| compound | symmetry | method | calculated absorber energy bandgap (Eg) in the photodiode [eV] |
|---|---|---|---|
| MgGaON | Pca21 | HSE06, with r2SCAN's spin-orbit correction | 3.43 |
| AgMgGaSe3 | Cm, No. 8 | HSE06, with r2SCAN's spin-orbit correction | 1.30 |